DFT results

* tetragonal La5AlS4 (No. 87): PBEsol calculated band gap Eg 0.00 eV
* trigonal Sr3Ca3Mn5TiO18 (No. 143): r2SCAN+U E_form -2.67 eV per atom
* hexagonal HfTe2 (No. 186), (0001) facet: r2SCAN+rVV10 specific surface energy 0.16 J m-2
* tetragonal Ca2Zr10Sb2N5 (No. 119): r2SCAN atomic volume 18.9 Å3/atom
* KSm3Cu8Si8 (P4/mmm): r2SCAN (remark: 4f levels left out) calculated band gap Eg 0.00 eV
* monoclinic HfB2O5 (No. 14), interstitial Cu atom: the study of a defect (r2SCAN, against HSE06's band edges) defect formation enthalpy at mid-gap EF under the growth conditions most favourable to the defect 1.99 eV, copper interstitial defect formation energy relative to the pure element, with the Fermi level at midgap 1.99 eV
* tetragonal ZnAl2GeSb4 (No. 111): r2SCAN+rVV10 rigidity modulus 31 GPa, modulus of elasticity 78 GPa
* GaZr4P2Te4 (P2/m): r2SCAN magnetization M 0.00 μB per atom
* hexagonal LaNbNi2Si2 (No. 187): r2SCAN average formation energy E_f for a vacancy set 2.56 eV
* TaNiPd2 (I4/mmm), (112) surface, no spin: r2SCAN work function 4.89 eV
* monoclinic CaLaAl3S7 (No. 4): HSE06 magnetization M 0.00 μB per atom
* tetragonal Ba2PdGaO2 (No. 129), (111) facet: r2SCAN specific surface energy 0.63 J m-2
* orthorhombic perovskite LuCoO3, (121) facet, no spin: r2SCAN ionization potential 5.68 eV
* tetragonal Cu6SeS2 (No. 92): r2SCAN atomic volume 15.2 Å3/atom
* MgAl2Te4 (I-4), (100) surface: r2SCAN+rVV10 ionization potential 5.65 eV
* tetragonal Zn2InSbN4 (No. 82): r2SCAN+rVV10 D_calc 6.57 g cm⁻³, energy relative to competing phases 27 meV/atom, atomization energy per atom 3.57 eV per atom
* Li2ZnSiTe4 (I-4): derived from HSE06, and from the study of doping limits (r2SCAN+rVV10, against HSE06's band edges) energy difference between the n-type and p-type doping limits 0.72 eV
* trigonal HoCuZn2O4 (No. 164): HSE06 D_calc 6.55 g cm⁻³, energy relative to competing phases 27 meV/atom
* orthorhombic Hf4Nb4TlSi8Sb4Te4 (No. 65): r2SCAN+rVV10 atomic volume 21.3 Å3/atom
* trigonal MgBe2(PO4)2 (No. 147): r2SCAN E_form -2.78 eV per atom
* tetragonal Ga2SiTe (No. 115): PBEsol rigidity modulus 33 GPa, modulus of elasticity 82 GPa
* orthorhombic CoNi2Si6 (No. 71), (031) facet: the study of adsorption in HSE06+D4 (starting from r2SCAN's structures) ΔE_ads of H (HSE06-D4) -0.21 eV, ΔE_ads of S (HSE06-D4) -1.10 eV, E_ads(H) − E_ads(S) (HSE06+D4) 0.89 eV
* rhombohedral Ti12AgC8O8 (No. 166): r2SCAN calculated band gap Eg 0.00 eV
* tetragonal IrTaO4 (No. 109): HSE06 calculated minimum direct energy gap 2.51 eV, calculated band gap with SOC 2.35 eV, D_calc 10.73 g cm⁻³, energy relative to competing phases 42 meV/atom